{"compound": "PdNiGaAg", "space_group": "Cm", "method": "r2SCAN meta-GGA", "N(E) within ~0.2 eV of EF [states/eV per atom]": 0.471, "mean magnitude of the group velocity on the Fermi surface [10⁵ m/s]": 5.533}